Simulation summary

Cl occupying the oxygen site in underdense a-InGaZnO4 (ρ = 5.24 g cm⁻³), charge -1, as a chloride ion, with two electrons trapped near it, with Cl bonded to Zn at 2.33 Å, In at 2.73 Å by r2SCAN (remark: a learned potential made the glass; in a larger cell the conduction band may take its electrons; the ion has left its site, so it's more like an interstitial near a neutral vacancy) → highest harmonic LVM wavenumber of the defect in a rigid host 255 1/cm, Bader charge q_Bader of that Cl -0.70 e